DFT results

DFT (PBEsol) gives the band of the bend of OH bonded to Si (mixed with the Si-O stretch of OH bonded to Si; motion of the slab's own bonds; the 2nd highest in wavenumber of 3 such; one mode per cell) at the reacting site before the step Hf-O-H* + HfCl4 → Hf-O-HfCl3* + HCl (earlier: HfCl4 binds at O-H and loses Cl as HCl, then H2O replaces the grafted group's Cl with OH, releasing HCl (three times)) on Q³ α-cristobalite SiO2(101) surface (4.9 SiOH nm⁻²) (1.6 nm² cell) (remark: not checked against measurements; rough, from few k-points) an absolute IR intensity A per cell (E ∥ surface, both directions summed) of 88 km/mol.
optB86b-vdW gives an antiparallel bilayer of Bi2SeTe2 in AbCaB CbAcB stacking (sites lettered from the bottom, anions in capitals) (remark: not checked against measurements; sensitive to the choice of valence shells) an interlayer distance between facing atomic planes of 2.996 Å.
HSE06 on r²SCAN geometries predicts that an O atom (bonded to 1 In and 2 Ga; to 1 In, 2 Ga and 1 Zn without the defect; 2.46 Å from the defect) at interstitial H (charge -1; as H on metal; nearest metals In at 1.9 Å, Ga at 1.9 Å, Zn at 2.0 Å, Ga at 3.1 Å and Ga at 3.3 Å) in amorphous In-Ga-Zn oxide (In:Ga:Zn = 1:3:2) (remark: such values missed their lab check; a learned potential made the glass; usually not the lowest form at this charge) has a C_Q(¹⁷O) of 5.19 MHz.
DD-PBE0 on HSE06 geometries predicts that substitutional carbon on the boron site next to a boron vacancy in h-boron nitride (P6_3/mmc, hexagonal) (at the measured lattice, charge -1, spin 1/2, about Cs symmetry, nucleus: B with 3 N at 1.38 to 1.47 Å, 2.86 Å from the atom with the most spin) has an isotropic ¹¹B hyperfine coupling constant of -9.05 MHz, a b(¹¹B) (A∥ = a + 2b) of 3.24 MHz, a C_Q(¹¹B) of 3.61 MHz and a N↑ − N↓ in the atom's Voronoi cell of -0.005 electrons.
LAK on r²SCAN geometries gives an O atom (bonded to 2 In and 2 Ga at 1.83 to 2.59 Å) in amorphous In-Ga-Zn-O (In:Ga:Zn = 1:2:1) (defect-free, quenched sample 5) (remark: such values missed their lab check; a learned potential made the glass) a C_Q(¹⁷O) of 3.05 MHz.
rev-vdW-DF2 predicts that AlI3/Al-terminated θ-CuAl2(001) with 2.2 dmap nm⁻² preadsorbed (1.83 nm² cell, dmap: 1-dimethylamino-2-propoxide) (remark: the surface itself rearranges) has a net atoms-in-molecules (AIM) charge of the adsorbate of -1.21 e, an adsorption-induced work function shift Δφ of 1.07 eV and an ω_max of the adsorbate (harmonic) of 320 cm⁻¹.
r2SCAN meta-GGA gives an O atom (bonded to 4 In; 2.63 Å from the defect) at an O vacancy holding one H (charge -1; as H on metal; the missing O was bonded to 4 In; nearest metals In at 2.1 Å, In at 2.2 Å, In at 2.3 Å, In at 2.4 Å and Ga at 2.7 Å) in amorphous In-Ga-O with In:Ga = 2:1 (remark: such values missed their lab check; a learned potential made the glass; it may ionize in a larger cell; metals trap two of the electrons, and in HSE06 such forms are almost never as stable as charge +1) a C_Q(¹⁷O) of 2.69 MHz and a quadrupole asymmetry parameter η of 0.28.
HSE06 hybrid DFT predicts that substitutional sulfur on the nitrogen site next to a gallium vacancy in α-gallium(III) nitride (charge +1, spin 3/2, about C3v symmetry) (remark: the ground state is unsure) has a net spin magnetization summed over all Ga sites of -0.01 electrons, a net spin magnetization summed over all N sites of 2.91 electrons and a net spin magnetization summed over all S sites of 0.10 electrons.
HSE06 hybrid DFT gives O interstitial near the m-HfO2(001)/a-SiO2 interface (0.3 Å into the monoclinic HfO2 from interface 2, bonded to 2 O at charge +2, bonded to 2 Hf + 1 Si at charge -2) (remark: one site in one model; a metastable level; this method missed its lab check; includes rebonding) a vertical level above the valence band of monoclinic HfO2, charge -1 to -2 of 4.33 eV, a structural relaxation energy after vertical charging, q = -1 to q = -2 of 2.11 eV, a vertical level above the valence band of monoclinic HfO2, charge -2 to -1 of 0.70 eV, a structural relaxation energy after vertical charging, q = -2 to q = -1 of 1.52 eV and a mass-weighted displacement ΔQ between charge states -1 and -2 of 6.8 amu^½ Å.
ωB97M-V//r²SCAN+rVV10 predicts that the reaction Cu(PEt3)* + Cl* → Cu vacancy + CuCl(PEt3)(g) at a top Cu atom (originally bonded to 3 Cl) on (110) facet of CuCl (1.60 nm² cell) (remark: not checked against measurements; the whole slab distorted, so it may not be the real surface) has an energy change on desorption of the etch product of 2.05 eV.
r²SCAN with HSE06 band edges predicts that substitutional boron on the selenium site in MgZn3Se4 (P-43m, cubic) (an ordered alloy, in the growth that favours it most, with chemical potentials relative to the elements of -0.01 eV for B and -1.7 eV for Se) (remark: an unsure finite-size correction; not checked against measurements) has a formation energy at the VBM for charge state +5 of 1.74 eV and a formation energy at the VBM for charge state -3 of 11.27 eV.
r2SCAN meta-GGA predicts that an O atom (neighbours Ga at 1.83 Å (which has 4 O), Zn at 2.01 Å (4 O), In at 2.11 Å (4 O); 2.61 Å from the defect) at an O vacancy holding one H (charge -1; as H on metal; the missing O was bonded to 1 In, 1 Ga and 1 Zn; nearest metals Ga at 1.7 Å, Zn at 1.7 Å, In at 2.4 Å, Ga at 2.6 Å and In at 2.9 Å) in amorphous InGaZnO4 (remark: not checked against measurements; a learned potential made the glass; it may ionize in a larger cell; metals trap two of the electrons, and in HSE06 such forms are almost never as stable as charge +1; without the cell's charged background, about 0.2 eV higher per unit of positive charge; with the core hole its sign may differ) has an initial-state O 1s core-level shift (CLS) from the mean O binding energy in the defect-free film of 0.20 eV and an O 1s binding energy shift without final-state effects, relative to the same atom in the absence of the defect of -0.55 eV.
one-shot HSE06 on r²SCAN+rVV10 orbitals and geometries predicts that a free-standing (101) film of 6 cation layers cut from anatase (I41/amd) TiO2 (2×1 cell, bare, doped with 1 Hf for Ti per 39 Å² cell, dopants in the middle layers) (remark: not checked against measurements; one-shot gaps come out too wide in this compound; the k-mesh can miss a band edge) has a χ (face with higher E_vac) of 4.26 eV, an electron affinity of the surface with the lower vacuum level of 4.18 eV and a calculated E_g (counting any surface states) of 4.16 eV.
PBEsol ΔSCF on HSE06 geometries gives an O atom (bonded to 3 Al at 1.84 to 1.92 Å and 1 Hf at 2.53 Å; 1.3 Å into the amorphous Al2O3 from the interface) in a stack of bilayer of a-HfO2 on top of a-Al2O3 (remark: atoms' shifts narrowly missed their lab check; one small model of the interface) an O 1s XPS peak shift towards higher binding energy from the average position inside the amorphous Al2O3 of 0.05 eV, a ΔE_B(O 1s, initial state) relative to the amorphous Al2O3 interior mean of 0.24 eV and an O 1s binding-energy shift due to final-state effects (reference: average line inside the amorphous Al2O3 film) of -0.19 eV.
ωB97M-V//r²SCAN+rVV10 predicts that CO on chlorinated α-Al2O3(0001) (5.1 nm⁻² terminal Cl, 5.1 nm⁻² bridging OH) (coverage 0.73 per nm², intact) (remark: not checked against measurements) has an E_ad (negative values indicate attraction to the surface) of -0.22 eV.
r²SCAN on HSE06 geometries gives Bi on Hf's site in monoclinic HfO2 (P21/c) (charge 0, spin 1/2, about C1 symmetry) (remark: this charge is never the stable one) a net spin magnetization summed over all Bi sites of 0.23 electrons, a net spin magnetization summed over all Hf sites of 0.02 electrons and a net spin magnetization summed over all O sites of 0.75 electrons.
r²SCAN with HSE06 band edges predicts that carbon in an interstitial position in rhombohedral LAO (R-3c, rhombohedral) (remark: r2SCAN misplaces the host's 4f levels; a lower state may be missing; an unsure finite-size correction; a charge may not be stable; the host's gap may be too narrow) has a transition level (4+/3+) above E_v of 2.42 eV and a transition level (4+/3+) below E_c of 2.90 eV.
DD-PBE0 on HSE06 geometries predicts that Au on Si's site next to interstitial Cr in diamond cubic Si (Fd-3m) (charge +1, spin 1, about C3v symmetry, nucleus: Cr with 9 Si at 2.49 to 2.77 Å and 1 Au at 2.59 Å, part of the defect and with the most spin) (remark: may be spin-contaminated) has a N↑ − N↓ in the atom's Voronoi cell of 3.247 electrons.
PBEsol ΔSCF on HSE06 geometries predicts that an O atom (bonded to 1 Al at 1.74 Å, 1 Zn at 1.97 Å and 1 In at 2.18 Å; 3.1 Å from the defect's centre; 2.0 Å into the amorphous InGa3Zn2O8 from the interface) at an O vacancy with added S (charge 0; 0.6 Å into the amorphous Al2O3 from the interface) in a stack of amorphous Al2O3 on amorphous InGa3Zn2O8 (remark: atoms' shifts narrowly missed their lab check; one small model of the interface; includes a wider rearrangement of the stack) has an E_B − ⟨E_B⟩ for O 1s (average taken inside the amorphous InGa3Zn2O8 without the defect) of -0.37 eV, an initial-state term of the O 1s XPS chemical shift, measured from the mean peak position within the amorphous InGa3Zn2O8 layer of the model without the defect of -0.51 eV and a final-state relaxation component of the oxygen 1s photoemission shift from the average line inside the amorphous InGa3Zn2O8 before the defect is introduced of 0.14 eV.
r²SCAN with semicore states predicts that a Zn atom (bonded to 5 O at 1.95 to 2.39 Å) in amorphous In-Zn-O with In:Zn = 2:1 (defect-free, quenched sample 5) (remark: such values missed their lab check; a learned potential made the glass) has a zinc-67 quadrupolar coupling C_Q of -36.0 MHz.
DFT (PBEsol) gives the C54 TiSi2 (101) twin boundary with Al substituting for Si (1.24 solute atoms per nm², with a the shortest axis and c the longest) (remark: not checked against measurements) an E_seg at the most stable site vs. the same site type in bulk TiSi2 (negative if bound) of -0.26 eV.
ωB97M-V//r²SCAN+rVV10 gives the reaction O-H* + AlMe3 → O-AlMe2* + CH4 (first ligand exchange) on bixbyite-structure Y2O3(111) surface hydroxylated with 3.1 bridge-bonded OH per nm² (1.94 nm² cell) (remark: r2SCAN+rVV10 missed its lab check on barriers; a lower path may exist) an activation energy with respect to the adsorbed reactant of 1.61 eV, an E_TS − E(separated reactants) of -1.18 eV and an activation energy of the reverse reaction starting from the adsorbed products of 0.96 eV.
HSE06 hybrid DFT predicts that a missing C atom near the Al2O3/4H-SiC(0001) interface (5.9 Å into the 4H-SiC from interface 2, the C face, (000-1), of 4H-SiC against Al2O3, at a site bonded to 4 Si) (remark: one site in one model; this method missed its lab check) has a thermodynamic charge-state transition energy (+2/+1) measured from the valence band top of 4H-SiC of 1.57 eV, a +2/+1 ionization level below the CBM of 4H-SiC of 1.56 eV, a (+2/+1) charge transition level above the VBM of amorphous Al2O3 of 4.14 eV, an E_CBM(a-Al2O3) − ε(+2/+1) of 1.29 eV, a thermodynamic charge-state transition energy (+1/0) measured from the valence band top of 4H-SiC of 1.67 eV and a +1/0 ionization level below the CBM of 4H-SiC of 1.46 eV.
HSE06-D3(BJ) on r²SCAN+rVV10 geometries predicts that a parallel bilayer of CdI2-type PbBr2 in AbC BcA stacking (sites lettered from the bottom, anions in capitals) (remark: not checked against measurements; sensitive to the layer spacing, which this method didn't relax) has an E − E(AbC AbC) of 1.95 meV per unit cell.